Calculated properties

* TaMo5 (Cmmm, #65), under an applied pressure of 5 GPa: DFT (r2SCAN) longest center-to-vertex distance in the Mo coordination polyhedron 2.745 angstrom, dilatation ΔV/V -1.819 %
* La2CrMoO8 (C2, #5), uniaxial [001] strain of +3%: DFT (PBEsol) longest center-to-vertex distance in the Mo coordination polyhedron 1.784 angstrom, mean transverse normal strain -0.914 %
* TaWMo4 (Cmmm, #65), ε_biax = -3% in the (010) plane: DFT (r2SCAN) longest center-to-vertex distance in the Mo coordination polyhedron 2.732 angstrom, out-of-plane strain normal to (010) 2.251 %
* MoPt2 (Immm), -2% uniaxial strain along [010]: DFT (r2SCAN) longest center-to-vertex distance in the Mo coordination polyhedron 2.818 angstrom, mean transverse normal strain 0.772 %
* MoGeO2 (C2/m), -3% biaxial strain in the (010) plane: DFT (r2SCAN) longest center-to-vertex distance in the Mo coordination polyhedron 2.092 angstrom, out-of-plane strain normal to (010) 1.788 %
* MoNi5 (Cmmm, #65), under an applied pressure of 8 GPa: DFT (r2SCAN) longest center-to-vertex distance in the Mo coordination polyhedron 2.500 angstrom, dilatation ΔV/V -3.058 %
* Ti2Mo2C3 (C2/m, #12), ε_biax = +1.5% in the (001) plane: DFT (r2SCAN) longest center-to-vertex distance in the Mo coordination polyhedron 2.157 angstrom, out-of-plane strain normal to (001) -0.733 %
* WMo2 (P-1), +3% biaxial strain in the (010) plane: DFT (r2SCAN) longest center-to-vertex distance in the Mo coordination polyhedron 2.823 angstrom, out-of-plane strain normal to (010) -2.417 %
* W4Mo (Fmmm, #69), uniaxial [010] strain of +0.8%: DFT (r2SCAN) longest center-to-vertex distance in the Mo coordination polyhedron 2.755 angstrom, mean transverse normal strain -0.226 %
* Zn3MoN4 (Pmn21): DFT (r2SCAN) longest center-to-vertex distance in the Mo coordination polyhedron 1.875 angstrom
* HfMoGe (Pnma, #62), ε_biax = -0.5% in the (010) plane: DFT (r2SCAN) longest center-to-vertex distance in the Mo coordination polyhedron 2.744 angstrom, out-of-plane strain normal to (010) 0.584 %
* InMoO4F (C2/m, #12), under an applied pressure of 3 GPa: DFT (r2SCAN) longest center-to-vertex distance in the Mo coordination polyhedron 1.760 angstrom, dilatation ΔV/V -12.84 %
* Mo3WO12 (Cm, #8), under an applied pressure of 2 GPa: DFT (r2SCAN) longest center-to-vertex distance in the Mo coordination polyhedron 1.787 angstrom, dilatation ΔV/V -1.513 %
* ZrMo2O8 (C2/c, #15), uniaxial [010] strain of -1.6%: DFT (r2SCAN) longest center-to-vertex distance in the Mo coordination polyhedron 2.059 angstrom, mean transverse normal strain 0.430 %
* MoW3 (Immm): DFT (r2SCAN) longest center-to-vertex distance in the Mo coordination polyhedron 2.740 angstrom
* WMo2STe3Se2 (Cm, #8), ε_biax = -1.5% in the (001) plane: r²SCAN+rVV10 longest center-to-vertex distance in the Mo coordination polyhedron 2.716 angstrom, out-of-plane strain normal to (001) 1.047 %